{"formula": "CHCHCCH(O)CH2CH2CC adsorbed on Ir(100)", "xc": "rev-vdW-DF2", "shortest adsorbate-to-substrate C–Ir bond distance [Å]": 1.98, "shortest adsorbate-to-substrate O–Ir bond distance [Å]": 2.10, "maximum C–C bond distance in the adsorbate [Å]": 1.56, "intra-adsorbate C–O bond length [Å]": 1.45}